Crystal  Case  Theory  Remark  Result
Ca and Hf co-doped wurtzite AlN (16.7% and 16.7% of cation sites, respectively)  (0001) epitaxial film, biaxial strain of +2%, alloy modelled by one Al$_{32}$Ca$_8$Hf$_8$N$_{48}$ SQS, spatially uniform P reversal passing through hexagonal BN-like layers  r2SCAN+rVV10  not checked against measurements  ferroelectric switching energy barrier 199.0 meV per formula unit; energy difference between the reversed and initial states at fixed dopant positions -16.8 meV per formula unit; ferroelectric polarization P$_s$ along c, half of the total reversal 2P_s 100.7 μC/cm²
Mg and Ta co-doped wurtzite GaN (4.17% and 2.08% of cation sites, respectively)  0 GPa, one Ga$_{45}$Mg$_2$TaN$_{48}$ quasirandom supercell, lowest of the unconstrained ferroelectric switching paths found, 48 formula units  LDA  not checked against measurements  ferroelectric switching energy barrier 115.1 meV per formula unit
wurtzite Al0.75Sc0.25N with As on 8.33% of the anion sites  stress-free, one quasi-random Al36Sc12N44As4 cell, lowest unconstrained path found for polarization reversal in 48 formula units  r²SCAN  not checked against measurements  ferroelectric switching energy barrier 71.3 meV per formula unit
polar orthorhombic (Pca21) Hf0.75Zr0.25O2 with Si on 3.12% of the cation sites  stress-free, one quasi-random Hf23Zr8SiO64 cell, uniform polarization reversal with the polar and spacer layers swapping roles  LDA  not checked against measurements; another path to the same state is lower  ferroelectric switching energy barrier 107.5 meV per formula unit
wurtzite Zn$_{0.67}$Mg$_{0.33}$O:Sc with 8.33% cation-site substitution and 4.17% of cation sites vacant for charge compensation  cell relaxed to zero stress, single Zn$_{26}$Mg$_{16}$Sc$_4$O$_{48}$ SQS, all units switched together via the layered hexagonal phase  HSE06 on r2SCAN+rVV10 geometries  not checked against measurements  ferroelectric switching energy barrier 16.6 meV per formula unit
Ti-alloyed polar Pca2₁ HfO$_2$ with Ti on 6.25% of cation sites  (001) film, 0% biaxial strain, Hf$_{30}$Ti$_2$O$_{64}$ SQS cell, homogeneous polarization switching via the tetragonal phase  r2SCAN+rVV10  not checked against measurements  ferroelectric switching energy barrier 75.1 meV per formula unit; energy difference between the reversed and initial states at fixed dopant positions 2.0 meV per formula unit; ferroelectric polarization P$_s$ along c, half of the total reversal 2P_s 54.0 μC/cm²
Li and Hf co-doped wurtzite GaN (8.33% and 16.7% of cation sites, respectively)  cell relaxed to zero stress, single Ga$_{36}$Hf$_8$Li$_4$N$_{48}$ SQS, all units switched together via the layered hexagonal phase  r²SCAN  not checked against measurements  ferroelectric switching energy barrier 272.7 meV per formula unit; energy difference between the reversed and initial states at fixed dopant positions 2.5 meV per formula unit; ferroelectric polarization P$_s$ along c, half of the total reversal 2P_s 123.6 μC/cm²
hexagonal wurtzite Al$_{0.75}$Sc$_{0.25}$N with a cation-site Hf fraction of 4.17% and an anion-site C fraction of 4.17%  cell relaxed to zero stress, single Al$_{34}$Sc$_{12}$Hf$_2$C$_2$N$_{46}$ SQS, all units switched together via the layered hexagonal phase  r2SCAN+rVV10  not checked against measurements  ferroelectric switching energy barrier 105.8 meV per formula unit; energy difference between the reversed and initial states at fixed dopant positions 1.7 meV per formula unit; ferroelectric polarization P$_s$ along c, half of the total reversal 2P_s 110.2 μC/cm²
polar orthorhombic (Pca21) HfO2 with La on 3.12% of the cation sites and H on 1.56% of the anion sites  stress-free, one quasi-random Hf31LaO63H cell, lowest unconstrained path found for polarization reversal in 32 formula units  HSE06 on r2SCAN+rVV10 geometries  not checked against measurements  ferroelectric switching energy barrier 70.0 meV per formula unit
wurtzite ZnO with Na on 16.7% of the cation sites and Y on 16.7% of the cation sites  stress-free, one quasi-random Zn32Na8Y8O48 cell, lowest unconstrained path found for polarization reversal in 48 formula units  LDA  not checked against measurements  ferroelectric switching energy barrier 22.2 meV per formula unit
Y-substituted polar orthorhombic HfO$_2$ with Y on 6.25% of cation sites and 1.56% of the O sites vacant to compensate it  (111) film, 0% biaxial strain, Hf$_{30}$Y$_2$O$_{63}$ SQS cell, homogeneous polarization switching via the tetragonal phase  GGA-PBEsol  not checked against measurements  ferroelectric switching energy barrier 63.8 meV per formula unit; energy difference between the reversed and initial states at fixed dopant positions 15.8 meV per formula unit; ferroelectric polarization P$_s$ along c, half of the total reversal 2P_s 49.6 μC/cm²
polar orthorhombic Pca21 phase of ZrO$_2$ in which aluminum replaces 12.5% of the cations, filling consecutive cation planes normal to c one at a time, and 3.12% of the oxygen atoms are removed for charge balance  zero stress, Zr$_{28}$Al$_4$O$_{62}$ supercell, homogeneous switching via Pbcm with O atoms crossing the cation planes  HSE06 on r2SCAN+rVV10 geometries  not checked against measurements; the polar phase is strongly distorted  ferroelectric switching energy barrier 119.4 meV per formula unit
polar orthorhombic (Pca21) ZrO2 with Nd on 6.25% of the cation sites and compensating vacancies on 1.56% of the O sites  (001) film at -2% biaxial strain, one quasi-random Zr30Nd2O63 cell, uniform polarization reversal with oxygen crossing the cation planes, through Pbcm  LDA  not checked against measurements  ferroelectric switching energy barrier 122.7 meV per formula unit; energy difference between the reversed and initial states at fixed dopant positions 3.2 meV per formula unit; ferroelectric polarization P$_s$ along c, half of the total reversal 2P_s 66.3 μC/cm²
cation–anion codoped Pca2₁ ZrO$_2$ (Al on 3.12% of cation sites, H on 1.56% of anion sites)  zero external stress, single Zr$_{31}$AlO$_{63}$H SQS cell, concerted ferroelectric switching by O migration across the cation layers via Pbcm  GGA-PBEsol  not checked against measurements  ferroelectric switching energy barrier 131.6 meV per formula unit; energy difference between the reversed and initial states at fixed dopant positions 15.8 meV per formula unit; ferroelectric polarization P$_s$ along c, half of the total reversal 2P_s 69.1 μC/cm²
Ca and Hf co-doped wurtzite AlN (8.33% and 8.33% of cation sites, respectively)  (0001) epitaxial film, biaxial strain of -3%, alloy modelled by one Al$_{40}$Ca$_4$Hf$_4$N$_{48}$ SQS, spatially uniform P reversal passing through hexagonal BN-like layers  GGA-PBEsol  not checked against measurements  ferroelectric switching energy barrier 552.1 meV per formula unit; energy difference between the reversed and initial states at fixed dopant positions 17.3 meV per formula unit; ferroelectric polarization P$_s$ along c, half of the total reversal 2P_s 138.0 μC/cm²
Zn and Si co-doped wurtzite GaN (8.33% and 8.33% of cation sites, respectively)  (0001) epitaxial film, biaxial strain of +2%, alloy modelled by one Ga$_{40}$Zn$_4$Si$_4$N$_{48}$ SQS, spatially uniform P reversal passing through hexagonal BN-like layers  HSE06 on r2SCAN+rVV10 geometries  not checked against measurements  ferroelectric switching energy barrier 468.8 meV per formula unit